Computed values

| crystal | symmetry | theory | result |
|---|---|---|---|
| SF7B | #36 | HSE | calculated smallest direct band-gap energy Eg,dir 7.77 eV |
| InZnNS | #160 | HSE | calculated smallest direct band-gap energy Eg,dir 0.85 eV |
| Sc2MoAs2S2 | R3m | HSE | calculated smallest direct band-gap energy Eg,dir 1.07 eV |
| MgLiBS3 | #9 | HSEsol | calculated smallest direct band-gap energy Eg,dir 3.74 eV; density 2.02 g/cm³; energy relative to competing phases 112 meV atom⁻¹ |